First-principles data

CdPb₄Se₅ in I4/mmm, +1% biaxial strain parallel to (110); PBEsol (remark: doubtful: the gap is so narrow that the bands may be inverted); electron effective mass m* 0.20 m_0
SnPbMg₂Se₂Te₂ in P3m1; PBEsol; photon energy at which the absorption coefficient reaches 10 μm⁻¹ 1.968 eV; spectral reflectance at 589 nm 38.65 %; refractive index at a wavelength of 589 nm 4.156; absorption index k at 589 nm 0.716; refractive index at a wavelength of 193 nm 1.376; absorption index k at 193 nm 1.992
Sr₃V₂O₈ (strontium orthovanadate) in C2, -1.6% biaxial strain parallel to (001); r2SCAN (remark: doubtful); electron effective mass m* 2.24 m_0
C₆H₄S₄ in P2₁/c, pressure: 1.5 GPa; r2SCAN+D3(BJ); maximum first-shell bond length around carbon 1.349 Å; volume change -8.459 %
ZrSn₃S₅Te₃ in P3m1; r2SCAN+D3(BJ); ΔHf -0.63 eV/atom
ordered Cd₀.₂₅Hg₀.₇₅S in R3m, +1.2% uniaxial strain parallel to [112̄0]; PBEsol; strain energy per atom 0.480 meV per atom; applied uniaxial stress (σ > 0 for tension) 0.551 GPa
Te (tellurium) in R3̄, pressure: 1 GPa; HSE06; computed minimum vertical band gap 1.214 eV [measured: Te (P3121) at ambient pressure: band gap 0.33 eV]
KIBr in Cm; r2SCAN; ΔHf -1.36 eV/atom